Calculated properties

DFT (LDA) run on Al2 Cu1 Fe1 Ir2 Ti2 (space group P-4m2, #115) finished: density of states within about 0.4 eV of the Fermi level = 0.583 states/eV per atom
DFT (PBEsol) run on ordered Ga0.625Al0.375Sb (space group Cm, #8) finished: formation energy = -0.1 eV/atom
DFT (r2SCAN) run on EuMg2Sb2 (space group P-3m1), neutral Mg-on-Eu antisite, 30-atom cell finished: spin polarisation near the Fermi level = 97.63 %, net spin moment of the cell = 35 μB, largest spin moment on one atom = 6.586 μB
DFT (LDA) run on In2Se (space group Cmcm), (001) surface, 15.0 Å film (remark: doubtful: it includes the strain energy of another functional's geometry) finished: surface energy = 0.3 J/m2